Computed values

[r2SCAN with HSE06 band edges] ordered Mg0.5Zn0.5O (space group Pmc21), Mg-site As, chemically ordered alloy (remark: an unsure finite-size correction; the host's gap may be too narrow): E(+3/+1) - E_VBM = 1.80 eV, E_CBM - E(+3/+1) = 2.07 eV
[HSE06] alpha-Al2O3, Y–vacancy defect pair (Y_{Al}–V_{O}), net spin moment: 0 μB for charge +2, 1 μB for charge +1, metastable defect configuration for charge +1: E(+2/+1) - E_VBM = 3.76 eV, E_CBM - E(+2/+1) = 4.36 eV
[HSE06] cubic BAs, B-site Ti, net spin moment: 0 μB for charge +1, 1 μB for charge 0, metastable defect configuration for charge 0 (remark: it has rearranged away from the named sites): E(+1/0) - E_VBM = 0.75 eV, E_CBM - E(+1/0) = 1.07 eV
[HISS] cassiterite (SnO2), Sn-site Rh, total magnetic moment 1 μB for q = 0 and 0 μB for q = -1 (remark: this method missed its lab check): E(0/−1) - E_VBM = 2.51 eV, E_CBM - E(0/−1) = 1.54 eV
[DD-r2SCAN] zincblende GaAs (space group F-43m), Cu–N defect pair (Cu_{Ga}–N_{As}), lowest-energy structure taken separately for each charge: E(−1/−2) - E_VBM = 0.53 eV, linear pressure coefficient of ε(-1/-2) − E_VBM = 5 meV/GPa, ∂(E_CBM − ε(-1/-2))/∂P = 109 meV/GPa
[dielectric-dependent range-separated hybrid r2SCAN] interstitial Si inside the layer in free-standing monolayer WSi2N4 (remark: the same atoms are lower as another defect; such values missed their lab check): E(+1/0) - E_VBM = 0.96 eV, E_CBM - E(+1/0) = 2.30 eV, (+1/0) transition level referenced to vacuum = -4.84 eV, E(0/−1) - E_VBM = 2.82 eV, E_CBM - E(0/−1) = 0.44 eV, (0/-1) transition level referenced to vacuum = -2.97 eV
[HSE06] ferroelectric orthorhombic HfO2, N–Sc defect pair (N_{O}–Sc_{Hf}), lowest-energy structure taken separately for each charge (remark: not checked against measurements): E(+3/+2) - E_VBM = 1.51 eV, linear pressure coefficient of ε(+3/+2) − E_VBM = -23 meV/GPa, ∂(E_CBM − ε(+3/+2))/∂P = 32 meV/GPa
[r2SCAN+rVV10 on r2SCAN geometries] interstitial Mn in amorphous Si3N4, cell average, taking the minimum-energy configuration from each cell (remark: not checked against measurements; a learned potential made the glass; the guest binds to a flaw of the glass in some cells): E(+2/+1) - E_VBM = 1.37 eV, E(+1/0) - E_VBM = 1.44 eV
[rev-vdW-DF2] Pt adsorbed on free-standing monolayer 1T-PtS2 (remark: at one charge the adatom has sunk in, nearly as a split interstitial; such values missed their lab check): E(−1/−2) - E_VBM = 2.49 eV, E_CBM - E(−1/−2) = -0.73 eV, (-1/-2) transition level referenced to vacuum = -4.07 eV
[HSE06] ordered Hf0.5Zr0.5O2 (space group Pc), vacancy–H defect pair (V_{O}–H_{i}), O position, neighbour shell 1 Hf + 2 Zr averaging 2.11 Å, spin moment 1 μB at q = -2, 0 μB at q = -3 (remark: the host itself traps this carrier about as well): E(−2/−3) - E_VBM = 5.40 eV, E_CBM - E(−2/−3) = 0.22 eV
[DD-r2SCAN] beta-Ga2O3 (space group C2/m), Sn on Ga's site next to a vacancy of O, on the Ga site with 6 O neighbours at a mean 2.00 Å and the O site with 4 Ga neighbours at a mean 2.01 Å, net spin 1 μB at charge +2 and 0 μB at charge +1, in a metastable form at charge +2 and +1 (remark: one charge is never the lowest (negative U); the pair isn't bound at some charges): E(+2/+1) - E_VBM = 3.28 eV, E_CBM - E(+2/+1) = 2.26 eV
[DD-RSH-CAM] hafnon (HfSiO4), Hf-site Pt (remark: spin-orbit coupling matters here, and is left out; less sure for a partly filled d or f shell): E(−2/−3) - E_VBM = 6.45 eV, E_CBM - E(−2/−3) = 2.44 eV, E(−3/−4) - E_VBM = 7.27 eV, E_CBM - E(−3/−4) = 1.63 eV
[DD-r2SCAN] c-Si, As–Ni defect pair (As_{Si}–Ni_{i}), total magnetic moment 0 μB for q = +1 and 1 μB for q = 0 (remark: the pair isn't bound at some charges; depends on the cell's size): E(+1/0) - E_VBM = 1.05 eV, E_CBM - E(+1/0) = 0.10 eV
[DD-r2SCAN] hexagonal La2O3 (space group P-3m1), Zr–O defect pair (Zr_{La}–O_{i}), lowest-energy structure taken separately for each charge (remark: not checked against measurements): E(+2/+1) - E_VBM = 0.92 eV, linear pressure coefficient of ε(+2/+1) − E_VBM = -18 meV/GPa, ∂(E_CBM − ε(+2/+1))/∂P = 21 meV/GPa
[DD-r2SCAN] wurtzite GaN, In–vacancy defect pair (In_{Ga}–V_{N}), lowest-energy structure taken separately for each charge (remark: not checked against measurements): E(+1/0) - E_VBM = 3.26 eV, linear pressure coefficient of ε(+1/0) − E_VBM = -2 meV/GPa, ∂(E_CBM − ε(+1/0))/∂P = 40 meV/GPa
[r2SCAN] 4H-SiC, Cl–F defect pair (Cl_{C}–F_{i}), at a hexagonal (h) C lattice site, total spin moment 1 μB in the +1 charge state and 0 μB in the 0 charge state (remark: depends on the cell's size; this method missed its lab check): E(+1/0) - E_VBM = 2.09 eV, E_CBM - E(+1/0) = 0.52 eV